DFT results

- Mg2VO3 (space group No. 12): r2SCAN+U G 125 GPa, modulus of elasticity 302 GPa
- Sr6(O2)7 (space group No. 12): DFT-r2SCAN formation enthalpy -1.8 eV atom⁻¹